First-principles data

PBEsol run on VTaF (space group Cm), (010) face, 7.6 Å slab finished: workfunction = 3.44 eV
vdW-DF2 run on In₂O₃ (space group C2/m), (001) face, 19.8 Å slab (remark: doubtful: it includes the strain energy of another functional's geometry) finished: surface energy per unit area = 0.81 J/m^2